polar o-HfO₂ with 12.5% of the cations replaced by B and 3.12% of the O sites left vacant as compensation, zero stress, one Hf₂₈B₄O₆₂ special quasirandom structure (SQS) by r2SCAN+rVV10 → average dynamical charge of B, Born (transverse) 2.42 e, average dynamical charge of Hf, Born (transverse) 5.07 e, average dynamical charge of O, Born (transverse) -2.45 e
tetragonal (P42/nmc) HfO2 with B on 6.25% of the cation sites and compensating vacancies on 1.56% of the O sites, stress-free, one quasi-random Hf30B2O63 cell by r2SCAN+rVV10 (remark: the tetragonal cell is distorted, and is tetragonal only on average) → average dynamical charge of B, Born (transverse) 2.60 e, average dynamical charge of Hf, Born (transverse) 5.17 e, average dynamical charge of O, Born (transverse) -2.55 e